Calculated properties

crystal, symmetry, system, functional, bulk modulus [GPa]
tetragonal GdBi2O4Cl, No. 123, -, PBE, 64
tetragonal Na2PtH4, No. 139, -, PBE, 23
CaTiN2, R-3m, -, r2SCAN, 192
Ta2W3C4, P63/mmc, -, r2SCAN, 342
NaMn2AlO6, C2/m, -, r2SCAN+rVV10, 90
rhombohedral Tl2Pb2Se3, No. 166, no spin, r2SCAN+rVV10, 35
orthorhombic MnRhIr2O5F3, No. 31, -, r2SCAN+U, 173
orthorhombic GdNiZnGa2Al, No. 63, -, r2SCAN+rVV10, 101
orthorhombic Ba2Si, No. 62, -, r2SCAN+rVV10, 25
tetragonal Pd3AgCd4, No. 123, no spin, r2SCAN, 113
ReTc3, P63/mmc, -, r2SCAN, 336
orthorhombic LaLuSe3, No. 63, -, r2SCAN, 68
hexagonal DyMg3, No. 194, -, PBE, 40
trigonal EuMgMo2N4, No. 164, -, r2SCAN, 244
hexagonal Ti3Ru3BeGe2, No. 189, -, r2SCAN, 205
hexagonal MnNiGe, -, -, r2SCAN, 138
tetragonal EuIr2Ga2, No. 139, -, r2SCAN, 116
orthorhombic Li2Si2O5, No. 23, -, r2SCAN, 95
rhombohedral Rb2Cd(CO3)2, No. 166, -, r2SCAN, 52
Nd3Ni2B2N3, I4/mmm, -, PBE, 157
tetragonal LaRuIn5, No. 123, -, r2SCAN, 74
orthorhombic UO2Cl2, No. 62, -, r2SCAN+rVV10, 33
tetragonal SrIr2As2, No. 139, -, PBE, 90
tetragonal LaEuAlO4, No. 107, -, r2SCAN, 165